Calculations on ordered MnSi0.5Ge0.5 [P21] (sheared by +1.12% between the [100] and [010] axes) with PBE yield an average nearest-neighbor distance of 2.327 angstrom, a shortest Mn–X distance (X in the first shell) of 2.291 angstrom and a maximum first-shell bond length around manganese of 2.886 angstrom.
With PBEsol, we obtain for HfTi2O6 (hafnium titanium oxide) [C2] (sheared by +4.5% between the [010] and [100] axes) an average nearest-neighbor distance of 1.821 angstrom, a shortest O–X distance (X in the first shell) of 1.801 angstrom and a maximum first-shell bond length around oxygen of 1.952 angstrom.
Calculations on intermetallic WRu [P4/mmm] (in the NbRu lattice) with PBEsol yield an average nearest-neighbor distance of 2.725 angstrom and a mean distance between the tungsten site and the 14 closest atoms of 2.904 angstrom.
With PBEsol, we obtain for CrMn5GaGe (chromium manganese gallium germanide) [Amm2] (sheared by +5.4% between the [001] and [010] axes) (remark: doubtful) an average nearest-neighbor distance of 2.408 angstrom, a shortest Mn–X distance (X in the first shell) of 2.349 angstrom and a maximum first-shell bond length around manganese of 2.702 angstrom.
Calculations on AsNbSe8Tl6 [P-43m] (-3% biaxial strain parallel to (001), zero out-of-plane strain) with PBE yield an average nearest-neighbor distance of 2.703 angstrom, a shortest Se–X distance (X in the first shell) of 2.375 angstrom and a maximum first-shell bond length around selenium of 2.416 angstrom.
Calculations on NaLaSn2O6 (sodium lanthanum tin oxide) [Fm-3m] with PBE (remark: doubtful) yield an average nearest-neighbor distance of 2.207 angstrom, a lattice parameter a of 8.153 angstrom and a mean distance between the tin site and the 6 closest atoms of 2.038 angstrom.
Calculations on Ge2Ni3PdSi2 [Pm] (+1.5% biaxial strain parallel to (010), zero out-of-plane strain) with PBE yield an average nearest-neighbor distance of 2.373 angstrom, a shortest Pd–X distance (X in the first shell) of 2.389 angstrom and a maximum first-shell bond length around palladium of 2.963 angstrom.
Calculations on Ag2AsO4Tl [I-42m] (in the KAg2AsO4 lattice) with PBE yield an average nearest-neighbor distance of 2.050 angstrom and a mean distance between the thallium site and the 8 closest atoms of 2.979 angstrom.
With r²SCAN, we obtain for intermetallic Hf3Mo3Sn2 [R32] (+2.4% biaxial strain parallel to (11-20), zero out-of-plane strain) an average nearest-neighbor distance of 2.765 angstrom, a shortest Hf–X distance (X in the first shell) of 2.685 angstrom and a maximum first-shell bond length around hafnium of 3.460 angstrom.
With PBEsol, we obtain for TiIrO4 (titanium iridium oxide) [Cmmm] (uniaxially strained by +2% along [001], zero transverse strain) an average nearest-neighbor distance of 1.979 angstrom, a shortest Ti–X distance (X in the first shell) of 1.985 angstrom and a maximum first-shell bond length around titanium of 1.986 angstrom.
With r²SCAN, we obtain for ordered Cd0.75Zn0.25Te [Cm] (+3% biaxial strain parallel to (001), zero out-of-plane strain) an average nearest-neighbor distance of 2.798 angstrom, a shortest Cd–X distance (X in the first shell) of 2.841 angstrom and a maximum first-shell bond length around cadmium of 2.912 angstrom.
With PBE, we obtain for ordered CoGe0.25Si0.75 [R3] (uniaxially strained by +2% along [1-100], zero transverse strain) an average nearest-neighbor distance of 2.342 angstrom, a shortest Si–X distance (X in the first shell) of 2.329 angstrom and a maximum first-shell bond length around silicon of 2.840 angstrom.
Calculations on CuAu-I-type GaSb0.5As0.5 (+1.6% biaxial strain parallel to (110), zero out-of-plane strain) with PBE yield an average nearest-neighbor distance of 2.597 angstrom, a shortest Sb–X distance (X in the first shell) of 2.680 angstrom and a maximum first-shell bond length around antimony of 2.680 angstrom.
With PBE, we obtain for γ-N4Si3 [Fd-3m] (+1% biaxial strain parallel to (001), zero out-of-plane strain) an average nearest-neighbor distance of 1.827 angstrom, a shortest Si–X distance (X in the first shell) of 1.800 angstrom and a maximum first-shell bond length around silicon of 1.907 angstrom.
With PBEsol, we obtain for Sc3Ga3WO12 [R3] (on the lattice of In3Ga3WO12) an average nearest-neighbor distance of 1.946 angstrom and a mean distance between the scandium site and the 7 closest atoms of 2.210 angstrom.
Calculations on a sheet of GeBiInTe4 (+2.4% uniaxial strain along a shortest lattice vector, other dimensions held) with PBE yield an average nearest-neighbor distance of 2.923 angstrom, a vertical height h between the lowest and highest atoms of 10.95 angstrom, a shortest Ge–X distance (X in the first shell) of 2.844 angstrom and a maximum first-shell bond length around germanium of 2.876 angstrom.
Calculations on GaSb (gallium antimonide) [P4/mmm] (in the AlSb lattice) with PBEsol yield an average nearest-neighbor distance of 3.052 angstrom and a mean distance between the gallium site and the 14 closest atoms of 3.253 angstrom.
Calculations on C5GeSi6 [Cm] (sheared by +1.5% between the [100] and [010] axes) with PBE yield an average nearest-neighbor distance of 1.931 angstrom, a shortest Si–X distance (X in the first shell) of 1.859 angstrom and a maximum first-shell bond length around silicon of 2.029 angstrom.
With PBE, we obtain for Si5Ge4Sn [R3m] (+1.6% biaxial strain in the (0001) plane, other dimensions held) an average nearest-neighbor distance of 2.446 angstrom, a shortest Si–X distance (X in the first shell) of 2.377 angstrom and a maximum first-shell bond length around silicon of 2.480 angstrom.
Calculations on Zr6AlSb (zirconium aluminum antimonide) [C2/m] (+2% biaxial strain parallel to (001), zero out-of-plane strain) with PBEsol yield an average nearest-neighbor distance of 3.035 angstrom, a shortest Sb–X distance (X in the first shell) of 3.128 angstrom and a maximum first-shell bond length around antimony of 3.207 angstrom.
Calculations on LaYSc2O6 [P4/mmm] (on the lattice of LaYGa2O6) with PBEsol yield an average nearest-neighbor distance of 2.070 angstrom and a mean distance between the scandium site and the 6 closest atoms of 1.914 angstrom.
With rev-vdW-DF2, we obtain for a nanosheet of GeS4Sb2 an average nearest-neighbor distance of 2.656 angstrom, a vertical height h between the lowest and highest atoms of 10.06 angstrom, a lattice parameter a of 3.843 angstrom and an average distance from the S site to its first coordination shell of 2.725 angstrom.
Calculations on TiBi2AlO6 [R3] (+2.25% shear strain between [11-20] and [0001]) with PBEsol yield an average nearest-neighbor distance of 2.002 angstrom, a shortest Bi–X distance (X in the first shell) of 2.344 angstrom and a maximum first-shell bond length around bismuth of 2.512 angstrom.
Calculations on GeSiO4 [Cmmm] (+2.4% uniaxial strain along [001], other dimensions held) with PBEsol yield an average nearest-neighbor distance of 1.819 angstrom, a shortest Ge–X distance (X in the first shell) of 1.880 angstrom and a maximum first-shell bond length around germanium of 1.923 angstrom.
Calculations on Ag6BrClCr2O8 [P4mm] (uniaxially strained by -3% along [100], zero transverse strain) with LDA yield an average nearest-neighbor distance of 1.974 angstrom, a shortest Br–X distance (X in the first shell) of 2.493 angstrom and a maximum first-shell bond length around bromine of 2.714 angstrom.
With PBE, we obtain for ordered Ge0.75Si0.25O2 [P2] (sheared by +1.5% between the [001] and [010] axes) an average nearest-neighbor distance of 1.844 angstrom, a shortest O–X distance (X in the first shell) of 1.794 angstrom and a maximum first-shell bond length around oxygen of 2.000 angstrom.
Calculations on GeIn2O7Si [Cm] (sheared by +1.5% between the [100] and [010] axes) with PBEsol yield an average nearest-neighbor distance of 1.764 angstrom, a shortest O–X distance (X in the first shell) of 1.613 angstrom and a maximum first-shell bond length around oxygen of 1.761 angstrom.
Calculations on ordered HgSe0.25Te0.75 [P3m1] (in the Cd4SeTe3 lattice) with PBE yield an average nearest-neighbor distance of 2.799 angstrom and a mean distance between the mercury site and the 4 closest atoms of 2.824 angstrom.
Calculations on HfTiV2N4 [P2/m] (+3% biaxial strain in the (001) plane, other dimensions held) with PBEsol yield an average nearest-neighbor distance of 2.134 angstrom, a shortest V–X distance (X in the first shell) of 2.111 angstrom and a maximum first-shell bond length around vanadium of 2.150 angstrom.
With PBEsol, we obtain for a nanosheet of ordered MoSe1.5S0.5 an average nearest-neighbor distance of 2.452 angstrom, a vertical height h between the lowest and highest atoms of 3.378 angstrom, a lattice parameter a of 3.234 angstrom, a b-axis lattice constant of 5.598 angstrom and a mean distance between the molybdenum site and the 6 closest atoms of 2.484 angstrom.
With r²SCAN, we obtain for ordered In0.75Ga0.25P [Cm] (uniaxially strained by +1% along [001], zero transverse strain) an average nearest-neighbor distance of 2.470 angstrom, a shortest In–X distance (X in the first shell) of 2.521 angstrom and a maximum first-shell bond length around indium of 2.593 angstrom.
With PBEsol, we obtain for Al3P2As [Imm2] (on the lattice of Ga3P2As) an average nearest-neighbor distance of 2.369 angstrom and a mean distance between the aluminum site and the 4 closest atoms of 2.386 angstrom.